DFT results

| crystal | symmetry | system | method | surface energy σ [J/m²] |
|---|---|---|---|---|
| Heusler LaAg2In | - | (1 0 0)-oriented surface | DFT (PBE) | 0.93 |
| half-Heusler titanium cobalt antimonide | - | (1 0 0)-oriented surface, no spin | r2SCAN+rVV10 | 2.39 |
| CsPt | P63/mmc | (10-10)-oriented surface | DFT (PBE) | 0.19 |
| CaLa2S3F2 | I4/mmm | (1 1 4)-oriented surface | DFT (r2SCAN) | 0.74 |